Computed values

According to DFT-r2SCAN, Ca3Pd5Ga6 (space group Pmmn) has an unscreened plasma frequency of 4.05 eV, a root mean square (RMS) electron velocity on the Fermi surface of 4.86 ×10⁵ m/s, a product of electrical resistivity ρ and carrier mean free path λ of 15.9 ×10⁻¹⁶ Ω m², a lowest Drude plasma frequency of 2.86 eV, a highest plasma frequency ωp in any direction of 5.03 eV and an electrical resistivity times electron mean free path (ρ·λ) for transport along the best axis of 10.6 ×10⁻¹⁶ Ω m².
According to DFT-r2SCAN, Sr2MgPd4In3 (space group P-4m2) has an unscreened plasma frequency of 4.72 eV, a root mean square (RMS) electron velocity on the Fermi surface of 6.58 ×10⁵ m/s, a product of electrical resistivity ρ and carrier mean free path λ of 15.2 ×10⁻¹⁶ Ω m², a lowest Drude plasma frequency of 3.95 eV, a highest plasma frequency ωp in any direction of 5.07 eV and an electrical resistivity times electron mean free path (ρ·λ) for transport along the best axis of 12.9 ×10⁻¹⁶ Ω m².
At the DFT-r2SCAN level, La2Si (space group C2/m) shows an unscreened plasma frequency of 0.84 eV, a root mean square (RMS) electron velocity on the Fermi surface of 1.83 ×10⁵ m/s, a product of electrical resistivity ρ and carrier mean free path λ of 139 ×10⁻¹⁶ Ω m², a lowest Drude plasma frequency of 0.75 eV, a highest plasma frequency ωp in any direction of 0.91 eV and an electrical resistivity times electron mean free path (ρ·λ) for transport along the best axis of 122 ×10⁻¹⁶ Ω m².
According to DFT-r2SCAN, VPd6Au (space group P4/mmm) has an unscreened plasma frequency of 3.81 eV, a root mean square (RMS) electron velocity on the Fermi surface of 2.88 ×10⁵ m/s, a product of electrical resistivity ρ and carrier mean free path λ of 11.3 ×10⁻¹⁶ Ω m², a lowest Drude plasma frequency of 2.59 eV, a highest plasma frequency ωp in any direction of 4.30 eV and an electrical resistivity times electron mean free path (ρ·λ) for transport along the best axis of 9.34 ×10⁻¹⁶ Ω m².
At the DFT-r2SCAN level, Y3Zn3Ge2 (space group Cmcm) shows an unscreened plasma frequency of 2.78 eV, a root mean square (RMS) electron velocity on the Fermi surface of 3.88 ×10⁵ m/s, a product of electrical resistivity ρ and carrier mean free path λ of 25.7 ×10⁻¹⁶ Ω m², a lowest Drude plasma frequency of 2.15 eV, a highest plasma frequency ωp in any direction of 3.62 eV and an electrical resistivity times electron mean free path (ρ·λ) for transport along the best axis of 15.7 ×10⁻¹⁶ Ω m².
At the DFT-r2SCAN level, Ga4Al2Sn (space group P-1) shows an unscreened plasma frequency of 8.86 eV, a root mean square (RMS) electron velocity on the Fermi surface of 12.2 ×10⁵ m/s, a product of electrical resistivity ρ and carrier mean free path λ of 8.14 ×10⁻¹⁶ Ω m², a lowest Drude plasma frequency of 8.06 eV, a highest plasma frequency ωp in any direction of 9.90 eV and an electrical resistivity times electron mean free path (ρ·λ) for transport along the best axis of 6.74 ×10⁻¹⁶ Ω m².
According to DFT-r2SCAN, Fe3Al (space group Pm-3n) has an unscreened plasma frequency of 5.40 eV, a root mean square (RMS) electron velocity on the Fermi surface of 5.17 ×10⁵ m/s, a product of electrical resistivity ρ and carrier mean free path λ of 10.6 ×10⁻¹⁶ Ω m² and a degree of spin polarization of the current of 75 %.
At the DFT-r2SCAN level, CoGaGe (space group P4/nmm) shows an unscreened plasma frequency of 4.06 eV, a root mean square (RMS) electron velocity on the Fermi surface of 5.45 ×10⁵ m/s, a product of electrical resistivity ρ and carrier mean free path λ of 16.7 ×10⁻¹⁶ Ω m², a lowest Drude plasma frequency of 2.80 eV, a highest plasma frequency ωp in any direction of 4.56 eV and an electrical resistivity times electron mean free path (ρ·λ) for transport along the best axis of 13.2 ×10⁻¹⁶ Ω m².
According to r²SCAN+rVV10, NiPdS4 (space group C2/c) has an unscreened plasma frequency of 0.59 eV, a root mean square (RMS) electron velocity on the Fermi surface of 1.94 ×10⁵ m/s, a product of electrical resistivity ρ and carrier mean free path λ of 287 ×10⁻¹⁶ Ω m², a lowest Drude plasma frequency of 0.41 eV, a highest plasma frequency ωp in any direction of 0.77 eV and an electrical resistivity times electron mean free path (ρ·λ) for transport along the best axis of 182 ×10⁻¹⁶ Ω m².
According to DFT-r2SCAN, Sc2CoGe2 (space group C2/m) has an unscreened plasma frequency of 1.83 eV, a root mean square (RMS) electron velocity on the Fermi surface of 1.90 ×10⁵ m/s, a product of electrical resistivity ρ and carrier mean free path λ of 31.0 ×10⁻¹⁶ Ω m², a lowest Drude plasma frequency of 1.35 eV, a highest plasma frequency ωp in any direction of 2.12 eV and an electrical resistivity times electron mean free path (ρ·λ) for transport along the best axis of 22.0 ×10⁻¹⁶ Ω m².
At the r²SCAN+rVV10 level, NaEu2Te3 (space group C2/c) shows an unscreened plasma frequency of 0.89 eV, a root mean square (RMS) electron velocity on the Fermi surface of 1.02 ×10⁵ m/s, a product of electrical resistivity ρ and carrier mean free path λ of 75.3 ×10⁻¹⁶ Ω m², a lowest Drude plasma frequency of 0.74 eV, a highest plasma frequency ωp in any direction of 1.02 eV and an electrical resistivity times electron mean free path (ρ·λ) for transport along the best axis of 59.7 ×10⁻¹⁶ Ω m².
According to DFT-r2SCAN, Mn2Co2GeSi (space group Pmc21) has an unscreened plasma frequency of 2.82 eV, a root mean square (RMS) electron velocity on the Fermi surface of 5.08 ×10⁵ m/s, a product of electrical resistivity ρ and carrier mean free path λ of 35.4 ×10⁻¹⁶ Ω m², a lowest Drude plasma frequency of 2.62 eV, a highest plasma frequency ωp in any direction of 3.00 eV and an electrical resistivity times electron mean free path (ρ·λ) for transport along the best axis of 30.0 ×10⁻¹⁶ Ω m².
At the DFT-r2SCAN level, ZrPdAgZn (space group F-43m) shows an unscreened plasma frequency of 4.58 eV, a root mean square (RMS) electron velocity on the Fermi surface of 4.44 ×10⁵ m/s and a product of electrical resistivity ρ and carrier mean free path λ of 11.2 ×10⁻¹⁶ Ω m².
At the DFT-r2SCAN level, La4Ag3Au (space group P4/mmm) shows an unscreened plasma frequency of 4.68 eV, a root mean square (RMS) electron velocity on the Fermi surface of 5.63 ×10⁵ m/s, a product of electrical resistivity ρ and carrier mean free path λ of 13.3 ×10⁻¹⁶ Ω m², a lowest Drude plasma frequency of 4.17 eV, a highest plasma frequency ωp in any direction of 4.92 eV and an electrical resistivity times electron mean free path (ρ·λ) for transport along the best axis of 12.0 ×10⁻¹⁶ Ω m².
According to DFT-r2SCAN, CuAu6Zn2 (space group P42/mnm) has an unscreened plasma frequency of 7.47 eV, a root mean square (RMS) electron velocity on the Fermi surface of 11.0 ×10⁵ m/s, a product of electrical resistivity ρ and carrier mean free path λ of 10.2 ×10⁻¹⁶ Ω m², a lowest Drude plasma frequency of 7.15 eV, a highest plasma frequency ωp in any direction of 8.09 eV and an electrical resistivity times electron mean free path (ρ·λ) for transport along the best axis of 9.03 ×10⁻¹⁶ Ω m².
At the DFT-r2SCAN level, Ti2MnNiIr2Ga2 (space group P-4m2) shows an unscreened plasma frequency of 2.28 eV, a root mean square (RMS) electron velocity on the Fermi surface of 2.81 ×10⁵ m/s, a product of electrical resistivity ρ and carrier mean free path λ of 29.5 ×10⁻¹⁶ Ω m², a lowest Drude plasma frequency of 1.67 eV, a highest plasma frequency ωp in any direction of 3.16 eV and an electrical resistivity times electron mean free path (ρ·λ) for transport along the best axis of 16.9 ×10⁻¹⁶ Ω m².